First-principles data

compound	space group	system	functional	remark	result
Na2InAlS4	I-4	-	PBEsol+D3(BJ)	doubtful: it relaxed to a cell whose proportions differ from the given one's by over 8%	electron effective mass 0.29 m_e
GaAl2PBi2	Imm2	on the lattice of GaAl2PSb2	HSE06 hybrid DFT	-	calculated smallest direct gap 0.477 eV
O	Cmcm	-	PET-OMat-S+D3(BJ) (machine-learned potential)	-	volume 13.1 Å³/atom
BSbO4	F-43m	-	r2SCAN meta-GGA	doubtful	hole mass (harmonic mean over directions) 2.437 m_e
Na7BiO6	R3	-	r2SCAN meta-GGA	-	density 4.057 g/cm³; mean distance to the nearest neighbour 2.215 Å; lattice constant a 6.517 Å; lattice constant c 15.56 Å; mean distance from the Bi site to its 6 nearest neighbours 2.160 Å
CdHg2ZnS4	I-42m	-	r2SCAN+rVV10+SOC	-	volume 23.6 Å³/atom
Pt3Au2	P-3m1	-	r2SCAN meta-GGA	-	density 20.16 g/cm³; mean distance to the nearest neighbour 2.800 Å; lattice constant a 2.800 Å; lattice constant c 11.88 Å; mean distance from the Au site to its 12 nearest neighbours 2.841 Å
CsNaOsO4	I-4	-0.5% biaxial strain in the (100) plane	r2SCAN meta-GGA	-	lattice constant c 8.003 Å; density 4.190 g/cm³; mean distance to the nearest neighbour 2.052 Å; shortest distance from Na to its first shell of neighbours 2.316 Å; longest distance from Na to its first shell of neighbours 2.324 Å; strain normal to the (100) plane 0.376 %